formula  symmetry  functional  remark  result
BaPbGe2O6  P4/mmm  DFT (PBEsol)  doubtful  electronic density of states near the Fermi level (within about 0.2 eV) 0.032 states/eV per atom
CsCl-type rhodium aluminide  -  DFT (PBEsol)  without LO-TO splitting  highest Γ-point phonon frequency 285 cm^-1